DFT results

[DFT-PBE] tetragonal NbN (niobium mononitride) [I4₁md, No. 109]: a-axis length = 2.910 Å, c lattice constant = 10.33 Å, density = 8.116 g/cm³, mean NN distance = 2.224 Å, mean separation ⟨d⟩ between niobium and its 6 closest neighbors = 2.239 Å; vs experimental value: NbN (phase not stated): density = 8 g/cm³
[PBE+D3(BJ)] ZnAl2S4, sheet, two layers, parallel, S over Al: a-axis length = 3.633 Å, mean NN distance = 2.281 Å, z_max − z_min of the atomic positions = 20.68 Å, spacing d between monolayer centers in the bilayer = 11.69 Å
[DFT-PBEsol] orthorhombic Ag-Pd-Sn compound Ag₂PdSn [Pmn2₁, No. 31]: a-axis length = 4.677 Å, unit-cell parameter b = 4.924 Å, c lattice constant = 5.955 Å, density = 10.67 g/cm³, mean NN distance = 2.829 Å, mean separation ⟨d⟩ between silver and its 12 closest neighbors = 2.899 Å
[DFT-PBEsol] NaLiSe2 [P63/mmc]: a-axis length = 4.462 Å, c lattice constant = 10.01 Å, density = 3.615 g/cm³, mean NN distance = 2.679 Å, mean separation ⟨d⟩ between sodium and its 6 closest neighbors = 2.862 Å